| formula | symmetry | case | method | remark | substitutional energy [eV] |
|---|---|---|---|---|---|
| Zr3SSe4Te | P3m1 | P substituting for S (P(S)), 1-in-4 replacement | PET-OMAD-S (machine-learned potential) | doubtful: it includes the strain energy of another functional's geometry | 1.80 |
| Mg12RhIn3 | P4/mmm | Ga substituting for In (site 2 of 2), 1 in 6 | LAK | doubtful: it includes the strain energy of another functional's geometry | 0.09 |